[r²SCAN+rVV10] low-cristobalite SiO2(101) carrying 4.9 single silanol (≡Si–OH) sites per nm², etch step (*O)3SiF + H2S(g) → (*O)2SiF(SH) + *OH (H2S breaking the Si-O back bond), simulation box with 1.63 nm² in-plane area (remark: charges from the smooth valence density): Bader effective charge of the reacting Si atom at the reaction's saddle point = 3.18 e, Bader effective charge of the reacting O atom at the reaction's saddle point = -1.54 e, Bader effective charge of the reacting S atom at the reaction's saddle point = -0.49 e, Bader effective charge of the reacting H atom at the reaction's saddle point = 0.57 e
[r²SCAN+rVV10] amorphous Si3N4 with 4.3×10¹⁴ cm⁻² NH2 and 4.3×10¹⁴ cm⁻² NH, reaction C6H5S* + H2 → PhSH + H* at a full inhibitor layer of benzenethiol (bound by PhSH + NH2* → C6H5S* + NH3; 3.4 per nm²), 1.16 nm² of surface per supercell (remark: one patch of a glass that a learned potential made; the slab has a lower form): atoms-in-molecules (AIM) charge of the reacting Si atom at the transition state = 3.09 e, atoms-in-molecules (AIM) charge of the reacting S atom at the transition state = -0.37 e